Simulation summary

Formula; Space group; Functional; Remark; Formation energy per atom [eV/atom]
Ti2PtCuAl4; Amm2; DFT (LDA); doubtful: it includes the strain energy of another functional's geometry; -0.51
Au2CdSiSe3Te; Cm; DFT (r2SCAN); -; -0.25
Mn3W3Si2; R32; AM05; -; -0.26
Ba2NiAgN; P4/mmm; WC; -; -0.50
Tl3GaP4; Pm; SevenNet-0 (machine-learned potential); -; 0.08
ordered BaMgTe1.5Se0.5; Pm; SevenNet-l3i5 (machine-learned potential); -; -1.32
Li3HF2; Immm; SevenNet-0 (machine-learned potential); -; -2.05
Cs2PdH4; I4/mmm; SevenNet-l3i5 (machine-learned potential); -; -0.28